First-principles data

r2SCAN gives IrInCa2O6 (space group P2_1/c, monoclinic) an electron effective mass of 5.80 m0.

r2SCAN gives V2Mg2CuO8 (space group P2_1/c, monoclinic) an electron effective mass of 4.80 m0.

r2SCAN predicts that Ti2Sc2O5Se2 (space group I4/mmm, tetragonal) has an electron effective mass of 0.98 m0.

r²SCAN+rVV10 gives C16H6F4N4 (space group P2_1/c, monoclinic) an electron effective mass of 7.60 m0.

r²SCAN+rVV10 gives C8H12F6N4O6S2Zn (space group P-1, triclinic) an electron effective mass of 16.00 m0.

r²SCAN+rVV10 predicts that Zr2BrCl3 (space group P-6m2, hexagonal) has an electron effective mass of 0.85 m0.

r2SCAN predicts that Ta2Ti2Cu3O12 (space group C2/m, monoclinic) has an electron effective mass of 1.80 m0.

r2SCAN gives WScBiO6 (space group P-31c, trigonal) an electron effective mass of 0.75 m0.

r²SCAN+rVV10 gives C11H9F2NO2 (space group P-1, triclinic) an electron effective mass of 14.00 m0.

r²SCAN+U predicts that CoAcKO4 (space group P2_1/m, monoclinic) has an electron effective mass of 30.00 m0.

r²SCAN+rVV10 gives NbCs3Te2S2 (space group Fmm2, orthorhombic) an electron effective mass of 1.10 m0.

r2SCAN gives TlNpO5C (space group P6_3/mmc, hexagonal) an electron effective mass of 49.00 m0.

r2SCAN predicts that BiInO3 (space group C2/c) has an electron effective mass of 0.83 m0.

r2SCAN gives NaHgGaF6 (space group P-31c) an electron effective mass of 0.66 m0.

r²SCAN+U gives MnZnF5 (space group C2/c, monoclinic) an electron effective mass of 2.80 m0.

r²SCAN+rVV10 predicts that AuGdS2 (space group R-3m, rhombohedral) has an electron effective mass of 0.87 m0.

r2SCAN predicts that CsTaAs2O8 (space group C2/m, monoclinic) has an electron effective mass of 1.10 m0.

r2SCAN gives Ac3LiB2O8 (space group P-3m1, trigonal) an electron effective mass of 0.90 m0.

r²SCAN+rVV10 predicts that RhCuKBr6 (space group C2, monoclinic) has an electron effective mass of 8.90 m0.

r2SCAN gives palladium diphosphide (space group C2/c, monoclinic) an electron effective mass of 0.21 m0.

r²SCAN+rVV10 predicts that Be2LiRbBr6 (space group R-3, rhombohedral) has an electron effective mass of 0.39 m0.

r²SCAN+rVV10 gives C22H20N6O10Zn (space group P-1, triclinic) an electron effective mass of 2.50 m0.

r2SCAN predicts that Ba3H5I (space group Cmcm, orthorhombic) has an electron effective mass of 0.57 m0.

r²SCAN+U gives Mo2CrFrO8 (space group P-3m1, trigonal) an electron effective mass of 2.30 m0.

r2SCAN predicts that RbDyC2O6 (space group C2/c, monoclinic) has an electron effective mass of 1.20 m0.

r2SCAN gives lead diselenite (space group P2_1/c, monoclinic) an electron effective mass of 2.60 m0.

r2SCAN predicts that MgSbF6 (space group R-3, rhombohedral) has an electron effective mass of 2.00 m0.

r2SCAN predicts that WAlKO5 (space group C2/c, monoclinic) has an electron effective mass of 1.90 m0.

r²SCAN+U gives spinel CrLiGeO4 (space group Imma, orthorhombic) an electron effective mass of 0.61 m0.

r2SCAN predicts that KAsBrF3 (space group P-1, triclinic) has an electron effective mass of 2.60 m0.

r²SCAN+rVV10 gives UCe2Rb2Se6 (space group C2/m, monoclinic) an electron effective mass of 21.00 m0.

r²SCAN+U gives CrAlF6 (space group R-3, rhombohedral) an electron effective mass of 5.10 m0.